DFT results

As2 Nb1 Si2 Ti1 in P4mm was studied in HSE06, where its enthalpy of formation equals -0.71 eV per atom.
Au1 B1 Ge1 S4 in I-4 was studied in PBEsol, where its static dielectric constant equals 13.0.
Within PET-OMat-S (machine-learned potential), Mg6 S3 Se1 Te2 in Cm is found to have a mean atomic volume of 27.1 A^3/atom.
Co1 Fe1 O4 in Imm2 was studied in PBEsol, where its magnetic moment equals 0.10 μB/atom.
PuGe3 in Pm-3m was studied in r2SCAN (remark: not the ground state; doubtful), where its N(E) within ~0.2 eV of EF equals 0.836 states/eV per atom, its GH equals 35.87 GPa, its Hill Young's modulus EH equals 93.79 GPa, its elastic stiffness coefficient c11 equals 119.3 GPa, its elastic stiffness coefficient c12 equals 62.16 GPa and its elastic stiffness coefficient c44 equals 41.74 GPa.
Within OFR2, CeNiSi in I41md (remark: doubtful: it includes the strain energy of another functional's geometry) is found to have an enthalpy of formation of -0.72 eV per atom.
barium aluminum niobate in Fm-3m was studied in r2SCAN (remark: doubtful), where its me* equals 1.07 m0.
Within PET-MAD-S 1.6 (machine-learned potential), As2 K1 Pb2 Rb1 in P3m1 is found to have a mean atomic volume of 34.2 A^3/atom.
S2 Se4 Ta2 W1 in Cm was studied in rev-vdW-DF2, where its N(E) within ~0.2 eV of EF equals 0.234 states/eV per atom.
Within PBEsol, Ca2 Mg1 S3 in P-3m1 is found to have an enthalpy of formation of -1.96 eV per atom.
Fe1 Mn1 Pt1 Ti1 in Pmmm (-2.4% strain applied along the [001] axis) was studied in r2SCAN+SOC (remark: doubtful), where its N(E) within ~0.2 eV of EF equals 0.560 states/eV per atom, its largest local magnetic moment (spin contribution) equals 3.388 μB and its largest absolute orbital contribution to an atom's magnetic moment equals 0.058 μB.
Co1 Mo1 Nb1 Ru1 in F-43m was studied in PBEsol (remark: doubtful), where its magnetic moment equals 0.13 μB/atom.